Crystal	Space group	Case	Functional	Remark	Enthalpy of formation [eV per atom]
BaMgPtGe2	I-4m2	-	r2SCAN+SOC	doubtful: it includes the strain energy of another functional's geometry	-0.6
tetragonal Cs3InBr4	I4/mmm, no. 139	-	PET-OMAD-S (machine-learned potential)	-	-1.6
rhombohedral Y5Sc3As8	R-3m, no. 166	-	r2SCAN meta-GGA	-	-1.7
trigonal Pb2CdSe2Te	P-3m1, no. 164	-	HSE06 hybrid DFT	-	-0.5
rhombohedral ordered RhAl0.125Ga0.875	R3, no. 146	-	DFT-LDA	doubtful: it includes the strain energy of another functional's geometry	-0.7
TaRuCuPt3	R3m	-	r2SCAN meta-GGA	-	-0.1
monoclinic NbMoS4	Cm, no. 8	-	PET-OMAD-S (machine-learned potential)	doubtful: it includes the strain energy of another functional's geometry	-1.1
tetragonal BeCdSn2P4	I-4, no. 82	-	MS2	-	-0.2
cubic UNiPt4	F-43m, no. 216	-	DFT (PBEsol)	-	-0.4
orthorhombic Ni2Pd2Cu	Cmcm, no. 63	-	MACE-MPA-0 (machine-learned potential)	-	0.0
trigonal Ti2CF2	P-3m1, no. 164	atomically thin sheet, 1L	PET-MAD-S 1.6 (machine-learned potential)	doubtful: it includes the strain energy of another functional's geometry	-2.5
orthorhombic In5PAs2Sb2	Imm2, no. 44	-	DFT (PBEsol)	-	-0.1